Simulation summary

1. uncovered (111) face of rhodium, surface Rh atom (bonded to 9 Rh, and to F of the adsorbate; level with the adsorbate-free surface's top heavy atom; one of 6 alike) beside reacted F2 (split into 2 × F (on Rh)), coverage 1.01 per nm²: RPBE ΔSCF on r2SCAN+rVV10 geometries (remark: its lab check passed, but had no case like this; other products may be lower) Rh 3d5/2 core-level binding energy relative to EF (calibrated against one experimental peak) 306.83 eV, Rh 3d5/2 relative binding energy (substrate line set to zero) -0.39 eV